According to HSEsol, NbHf4CrN6 [P-3m1] has a net spin moment of 0.17 μ_B/atom.